First-principles data

With r2SCAN+rVV10, we obtain for ZrCp(NMe2)3 adsorbed on a free monolayer of WS2 (molecularly adsorbed at 0.72 per nm²) a shortest nonbonded distance from H of the adsorbed species to S of the substrate surface of 2.76 Å, a largest change in zirconium-carbon bond length on adsorption of -0.049 Å and a largest change in zirconium-nitrogen bond length on adsorption of 0.026 Å.